* monoclinic hafnium(IV) oxide (P2₁/c), carbon–carbon defect pair (C_O–C_O), charge 0, at a 4-fold site of O and a 3-fold site of O, C1 symmetry, atom: one of the defect's two C, with 1 C, 4 Hf and 1 O as neighbours: DFT-r2SCAN on-site force constant along the stiffest axis (all other atoms fixed) 40.5 eV/Å², on-site force constant along the intermediate principal axis (all other atoms fixed) 25.4 eV/Å², on-site force constant along the softest direction (all other atoms fixed) 10.4 eV/Å²
* 4H-carborundum, hydrogen–phosphorus defect pair (Hᵢ–P_Si), 4H polytype, charge 0, Cs symmetry, atom: the defect's H, with 1 P and 2 Si as neighbours: DFT-r2SCAN on-site force constant along the stiffest axis (all other atoms fixed) 9.03 eV/Å², on-site force constant along the intermediate principal axis (all other atoms fixed) 7.94 eV/Å², on-site force constant along the softest direction (all other atoms fixed) 6.83 eV/Å², decrease in harmonic zero-point energy on replacing hydrogen with deuterium 79 meV